First-principles data

ωB97X-D3(BJ) gives the reaction of GeCl2(OCH3)2 with CH3OH to form GeCl(OCH3)3 and HCl in the gas phase a ΔS of reaction at 1 bar and 298 K of -16.4 J/(mol K) and a zero-point vibrational energy contribution to the heat of reaction of -9.8 kJ/mol. ωB97X-D3(BJ) predicts that the gas-phase protolysis SiH3N(CH3)2 + (CH3)3CNH2 → SiH2(N(CH3)2)(NHC(CH3)3) + H2 has a ΔS of reaction at 1 bar and 298 K of -57.8 J/(mol K) and a zero-point vibrational energy contribution to the heat of reaction of -18.1 kJ/mol. ωB97X-D3(BJ) predicts that the protolytic cleavage of a ligand from TaCl5 by CH3C(O)OH yielding Ta(CH3C(O)O)Cl4 and HCl in the gas phase has a ΔS of reaction at 1 bar and 298 K of -28.9 J/(mol K) and a zero-point vibrational energy contribution to the heat of reaction of -11.6 kJ/mol. ωB97X-D3(BJ) predicts that the gas-phase reaction of Ni(acac)2 with SiH2Cl2 to form Ni(SiHCl2)(acac) and acetylacetone (Hacac) (Hacac: acetylacetone (enol), acac: acetylacetonate) (remark: a ground state's spin is unsure; an atom bridges the metal and another atom in the product) has a ΔS of reaction at 1 bar and 298 K of 0.8 J/(mol K) and a zero-point vibrational energy contribution to the heat of reaction of 8.1 kJ/mol. ωB97X-D3(BJ) gives the O-atom transfer RhCl(PF3)2(g) + N2O(g) → RhOCl(PF3)2(g) + N2(g) (remark: a species has a lower, rearranged form) a ΔS of reaction at 1 bar and 298 K of 13.7 J/(mol K) and a zero-point vibrational energy contribution to the heat of reaction of -10.9 kJ/mol. ωB97X-D3(BJ) gives Si(CH3)4 + SiCl2 → CH3Si(CH3)2SiCl2CH3 (insertion, gas phase) a ΔS of reaction at 1 bar and 298 K of -148.2 J/(mol K) and a zero-point vibrational energy contribution to the heat of reaction of 6.5 kJ/mol. ωB97X-D3(BJ) predicts that the gas-phase protolysis TaHCl4 + H2 → TaH2Cl3 + HCl has a ΔS of reaction at 1 bar and 298 K of 27.1 J/(mol K) and a zero-point vibrational energy contribution to the heat of reaction of 7.3 kJ/mol.